Task: estimate the HSE06-D3(BJ)//r2SCAN+rVV10 result for the reaction O-H* + HfCl4 → O-HfCl3* + HCl at a full inhibitor layer of 3-hexyne (bound by hexyne + H* → C6H11*; 2.5 per nm²) on amorphous HfO2 surface with an OH density of 6.7 nm⁻² (lateral cell area: 1.19 nm²) (remark: not checked against measurements; includes a rearrangement of the surface; one patch of a glass that a learned potential made).
Answer: apparent barrier (transition state vs. separated reactants) -0.42 eV, E_a from the adsorbed state 1.19 eV, ΔE_TS = E_TS(with inhibitor) − E_TS(without inhibitor), best site on each surface 1.35 eV, final-state energy with products adsorbed, relative to reactants at infinite separation -0.55 eV and reaction energy between isolated reactants and isolated products -0.41 eV

Task: estimate the ωB97M-V//r2SCAN+rVV10 result for AlMe3 adsorbed on β-Si3N4(0001) with 6.0 NH2 and 6.0 NH per nm² (coverage 0.67 per nm², intact) (remark: not checked against measurements; counts from the monomer, though the vapour can be largely dimers).
Answer: electronic adsorption energy ΔE_ads, exothermic negative -1.45 eV

Q: What does r2SCAN+rVV10 give for a surface Ru atom (bonded to H and 9 Ru, and to Si of the adsorbate; 1.2 Å below the adsorbate-free surface's top heavy atom; one of 2 alike) beside reacted SiH3 (split into SiH2 (on O and Ru) and H (on Ru)) on Ru(0001), with a quarter layer of O in hcp hollows (2×2) (coverage 0.99 per nm²) (remark: other products may be lower)?
A: The Ru–H bond length is 1.70 angstrom, the Ru-Ru bond length (min) is 2.60 angstrom, the maximum bond distance r_max(Ru–Ru) is 2.72 angstrom and the d(Ru–Si_ads) is 2.47 angstrom.

Task: estimate the transition-state theory on optB88-vdW//r2SCAN+rVV10 (no better than guessing on published processes) result for the initial uptake of (1-ethyl-1,4-cyclohexadiene)(ethylbenzene)ruthenium after the inhibitor butanal (100 Pa; a layer with a one-molecule gap in each cell wherever it stays) on clean TiN(100) vs. amorphous Si3N4 (4.3 NH2/nm², 4.3 NH/nm²) (precursor pressure of 10 Pa) (remark: r2SCAN+rVV10 missed its lab check on sticking probabilities; first steps on ideal surfaces, not a film's selectivity; one patch of a glass that a learned potential made; the limits are for a further step that takes 1 s or no time; the slab has a lower form; this approach missed its lab check on selectivity; uptake on Si3N4 is rough; uptake on TiN(100) is rough).
Answer: lower end of the estimated range of log10 of the TiN(100) versus Si3N4 uptake-rate ratio at 150 °C -16.8, lower end of the estimated range of log10 of the TiN(100) versus Si3N4 uptake-rate ratio at 250 °C -13.3, lower end of the estimated range of log10 of the TiN(100) versus Si3N4 uptake-rate ratio at 350 °C -11.0, log10(r_TiN(100)/r_Si3N4) upper bound (150 °C) -10.2, log10(r_TiN(100)/r_Si3N4) upper bound (250 °C) -9.5 and log10(r_TiN(100)/r_Si3N4) upper bound (350 °C) -8.9

Task: estimate the r2SCAN result for WC (tungsten carbide) (space group P-6m2, #187) (WC prototype, [2-1-10] tensile loading, all other stresses zero).
Answer: true stress σ at a tensile strain of 15% 59.3 GPa, true stress σ at a tensile strain of 17.5% 63.7 GPa, true stress σ at a tensile strain of 20% 66.9 GPa, true stress σ at a tensile strain of 22.5% 68.7 GPa, true stress σ at a tensile strain of 25% 68.8 GPa and true stress σ at a tensile strain of 27.5% 68.5 GPa

Q: What does PBEsol ΔSCF on r2SCAN+rVV10 geometries give for an N atom (bonded to 2 C and Hf, and to Ru of the surface; one of 2 alike) of intact adsorbed HfCp(NMe2)3 on clean RuAl(110) slab (1.00 nm⁻² coverage) (remark: its lab check passed, but had no case like this; partly dissociated, with a bond stretched by over 18%; at best metastable, as a reacted form is lower)?
A: The Fermi-referenced N 1s XPS binding energy calibrated to a single measured peak is 398.74 eV.

Task: estimate the r2SCAN+rVV10 result for Li adatom on suspended single-layer 1H-MoS2 with a single Nb_Mo substitution (remark: this method missed its lab check).
Answer: depth of the deepest binding site below the free-atom energy (positive if bound) 3.80 eV, penetration transition-state energy vs. free atom 1.75 eV, relative energy of the deepest site (zero: Li atom in its bulk) -2.17 eV, energy of the penetration transition state referenced to bulk Li 3.37 eV, energy of the most strongly bound site measured from the adatom state on the pristine sheet -1.89 eV and relative energy of the pass-through transition state (zero: adatom on pristine sheet) 3.65 eV

Task: estimate the optB88-vdW//rev-vdW-DF2 result for the reaction Ir(Me-amd)(CO)2* → Ir(CO)2* + Me-amd* on Ir(111) (Me-amd: N,N'-dimethylacetamidinate) (remark: this method puts whole depositions too far uphill).
Answer: ΔE of reaction with adsorbates at infinite separation -0.16 eV

Task: estimate the transition-state theory on ωB97M-V//r2SCAN+rVV10 result for the reaction Si3H8(g) → Si2H5* + SiH3* (dissociative adsorption; Si2H5 goes to the Ge atom and SiH3 to the Si atom) at the two atoms of one dimer (bare Si and bare Ge) on hydrogen-passivated (2×1) reconstruction of the silicon (001) surface, outside the reaction site (2.36 nm² slab cell) (remark: r2SCAN+rVV10 missed its lab check on barriers).
Answer: log rate (base 10, s⁻¹ per free site) with the gas at 1 Torr as the initial state, at 400 °C 2.6, log rate (base 10, s⁻¹ per free site) with the gas at 1 Torr as the initial state, at 600 °C 2.1, log rate (base 10, s⁻¹ per free site) with the gas at 1 Torr as the initial state, at 800 °C 1.8, log rate (base 10, s⁻¹ per free site) with the gas at 1 Torr as the initial state, at 1000 °C 1.7, log10 k_ads→TS (k in s⁻¹) at 400 °C 9.5 and log10 k_ads→TS (k in s⁻¹) at 600 °C 10.2

Task: estimate the transition-state theory on optB88-vdW//r2SCAN+rVV10 result for Hf(NO3)4 adsorbed on a full inhibitor layer of (dimethylamino)trimethylsilane (bound by SiMe3(NMe2) → SiC5H14N* + ½ H2; 2.0 per nm²) on bare (110) face of tungsten (lateral cell area: 1.48 nm²) (remark: not checked against measurements; the adsorbed precursor is ionized, so this holds only at about one per cell; with estimated vibrations).
Answer: Arrhenius desorption activation energy of the intact molecule at 250 °C 1.27 eV, 150 °C rate constant for desorption as the intact molecule, as log10(k/s⁻¹) 2.5, 250 °C rate constant for desorption as the intact molecule, as log10(k/s⁻¹) 5.4 and 350 °C rate constant for desorption as the intact molecule, as log10(k/s⁻¹) 7.4

Q: What does transition-state theory on optB88-vdW//r2SCAN+rVV10 (no better than guessing on published processes) give for the initial uptake of (cyclopentadienyl)tris(dimethylamido)hafnium after the inhibitor bis(dimethylamino)dimethylsilane (100 Pa; a full layer wherever it stays) on bare W(110) as against amorphous SiO2 with 4.1 × 10¹⁴ OH/cm² (precursor pressure of 10 Pa) (remark: r2SCAN+rVV10 missed its lab check on sticking probabilities; first steps on ideal surfaces, not a film's selectivity; one patch of a glass that a learned potential made; the slab has a lower form; this approach missed its lab check on selectivity; uptake on SiO2 is rough; uptake on W(110) is rough)?
A: The log10(R_W(110)/R_SiO2) for uptake at 150 °C is -11.4, the log10(R_W(110)/R_SiO2) for uptake at 250 °C is -9.5 and the log10(R_W(110)/R_SiO2) for uptake at 350 °C is -8.2.

Q: What does r2SCAN+rVV10 give for the 180° wall between polar domains on the (11-20) plane of wurtzite AlN (armchair-type inversion domain boundary, (0001) biaxial strain +4%) (remark: this method missed its lab check)?
A: The expansion across the domain wall is 4 pm.

Q: What does r2SCAN+rVV10 give for the reaction O-H* + Hf(OtBu)4 → O-Hf(OtBu)3* + tBuOH (Hf(OtBu)4 = tetrakis(tert-butoxo)hafnium) on OH-covered Cu2O(100) (5.6 bridging OH per nm²), a model for native Cu oxide (lateral cell area: 1.43 nm²) (remark: this method missed its lab check on barriers; crowded by its periodic images; includes a rearrangement of the surface)?
A: The E_a from the adsorbed state is 0.37 eV.

Task: estimate the r2SCAN result for the 15 O atoms (those within 4 Å of the defect) at an O vacancy holding two H (charge 0; as two H on metals; the missing O was bonded to 1 In and 2 Ga; nearest metals Ga at 1.8 Å, In at 2.1 Å, Ga at 2.9 Å, Ga at 3.0 Å and Ga at 3.3 Å) in amorphous In-Ga oxide (In:Ga = 1:1) (remark: not checked against measurements; a learned potential made the glass; includes a lasting rearrangement of the glass).
Answer: average initial-state O 1s core-level binding energy shift relative to the same atoms in the defect-free structure -0.11 eV

Task: estimate the HSE06 result for a complex of a Zn vacancy and added H near the a-Al2O3/a-InGaZn4O7 heterointerface (d_int = 2.4 Å (in a-InGaZn4O7, from interface #1)) (remark: one site in one model).
Answer: net spin polarization N↑ − N↓ in charge state +1 0.00 Bohr magnetons, nearest-neighbour distance of the H atom (H–O), q = +1 0.966 angstrom and Q(H) from IAO analysis, charge state +1 0.38 e

Task: estimate the ωB97M-V//ωB97X-D3(BJ) result for the splitting of a free RuO2I2 molecule into neutral RuO2I and I fragments (remark: not checked against measurements).
Answer: 0 K bond dissociation energy 1.41 eV